DFT results

## TiSi2C3 (P3m1), under biaxial strain of +0.5% in the (10-10) plane
r2SCAN meta-GGA results
calculated energy gap: 1.41 eV

## B2 CoSi
MS0 results
N(E) within ~0.2 eV of EF: 0.125 states/eV per atom
near-EF spin polarization: 42.39 %
largest on-site spin moment: 0.964 μ_B

## IrCoLuGe2 (I-4m2), +1.5% (001) biaxial strain, out-of-plane dimension fixed
r2SCAN meta-GGA results
mean NN distance: 2.549 angstrom
shortest Co–neighbor distance in the first coordination shell: 2.405 angstrom
longest center-to-vertex distance in the Co coordination polyhedron: 2.405 angstrom

## Heusler AlPd2Zr (Fm-3m), under biaxial strain of +2% in the (001) plane
EAM (force field) results
remark: without LO-TO splitting
ω_max(Γ): 220 cm⁻¹

## LuY2Mg3 (P4/mmm)
rMS-RPBEl results
N(E) within ~0.2 eV of EF: 1.138 states/eV per atom

## MnFe2Si (Fm-3m), +0.75% uniaxial strain along [001]
HSE06 hybrid DFT results
calculated energy gap: 0.00 eV

## TiBaAs2 (P63/mmc), at the lattice parameters of BaHfAs2
r2SCAN+SOC results
N(E) within ~0.2 eV of EF: 0.253 states/eV per atom

## Pd2CaAsP3 (Imm2), +2.4% (001) biaxial strain, out-of-plane dimension fixed
r2SCAN meta-GGA results
remark: without LO-TO splitting
ω_max(Γ): 464 cm⁻¹

## LaLuS2F2 (C2/m)
DFT (PBEsol) results
bulk modulus: 101 GPa

## MgS2 (Pa-3)
vdW-DF3-opt2 results
calculated energy gap: 2.33 eV

## Hg2CdMgS4 (I-42m)
DFT (PBEsol) results
calculated energy gap: 0.69 eV

## L12 FePd3 (Pm-3m)
vdW-DF-cx results
remark: without LO-TO splitting
ω_max(Γ): 241 cm⁻¹